Simulation summary

compound & space group & system & method & remark & ionization potential [eV] & observed \\
\hline
GaP & - & (110) face, 5.8 Å film & HSE06@PBE & - & 5.81 & ionisation energy 5.98 eV (single crystal, (110) face, 1x1 surface) \\
HfSiO₄ & F4̄3m, #216 & (110) face, 8.7 Å film & HSE06@PBE & - & 7.15 & - \\
Ga5As2Sb3 & Imm2 & (100) surface, 6.3 Å film & DFT-PBEsol & - & 4.79 & - \\
LaSi₂TaO₈ & I4̄m2, #119 & (100) face, 3.4 Å film & PW91 & - & 6.56 & - \\
NaAg₂SbS₄ & I4̄2m, #121 & (100) face, 15.2 Å film & PBE+D3(BJ) & - & 5.35 & - \\
ordered WS₁.₅Se₀.₅ & Cm, #8 & freestanding sheet, 1 layer & DFT (LDA) & doubtful & 5.59 & - \\
LuOBiS₂ & P4/nmm, #129 & freestanding sheet, 1 layer & PBE+D3(BJ) & - & 4.89 & - \\
ordered Zr₀.₅Ti₀.₅O₂ & P2/c, #13 & (001) face, 7.6 Å film & DFT-PBEsol & - & 6.18 & - \\
AgTcO₄ & I4₁/a, #88 & (001) face, 5.5 Å film & DFT-PBE & - & 6.78 & - \\
In₂AlSb₂As & Imm2, #44 & (100) face, 8.8 Å film & DFT-PBEsol & - & 4.74 & - \\
phenacite-type Ge₃N₄ & - & (0001) face, 6.2 Å film & PBE+D3 & - & 6.01 & - \\
monoclinic HfO₂ & P2₁/c, #14 & (010) face, 10.3 Å film & rSCAN & - & 3.80 & - \\